DFT results

Calculations on an O atom (neighbours Ga at 1.83 Å (which has 3 O), Ga at 1.88 Å (4 O), In at 2.47 Å (6 O); 3.23 Å from the defect) at an O vacancy (charge +1; the missing O was bonded to 1 In and 2 Ga; nearest metals Ga at 1.8 Å, In at 2.0 Å, Ga at 2.2 Å, Zn at 3.0 Å and In at 3.2 Å) in amorphous In-Ga-Zn oxide (In:Ga:Zn = 2:3:1) with HSE06 on r2SCAN geometries (remark: not checked against measurements; a learned potential made the glass; this form is never the stable one in HSE06) yield an isotropic ¹⁷O hyperfine coupling of -45.4 MHz, a principal ¹⁷O hyperfine value (smallest in size) of -35.3 MHz, a principal ¹⁷O hyperfine value (middle in size) of -35.5 MHz and a principal ¹⁷O hyperfine value (largest in size) of -65.3 MHz.

With LAK on r2SCAN geometries, we obtain for an O atom (neighbours Zn at 1.95 Å (which has 3 O), Ga at 1.97 Å (5 O), Zn at 2.02 Å (5 O), In at 2.26 Å (4 O); H at 2.12 Å; 2.12 Å from the defect) at an O vacancy with one H 3.9 Å away (charge 0; as H on metal; the missing O was bonded to 1 In, 2 Ga and 1 Zn; the metals nearest to the vacant site are In at 2.0 Å, Zn at 2.3 Å, Zn at 2.4 Å, In at 2.6 Å and Zn at 3.5 Å) in a-InGaZnO4 at a low density of 5.24 g/cm³ (remark: not checked against measurements; a learned potential made the glass; it may ionize in a larger cell; this form is never the stable one in HSE06) an isotropic ¹⁷O hyperfine coupling of -81.0 MHz, a principal ¹⁷O hyperfine value (smallest in size) of -71.0 MHz, a principal ¹⁷O hyperfine value (middle in size) of -71.0 MHz and a principal ¹⁷O hyperfine value (largest in size) of -100 MHz.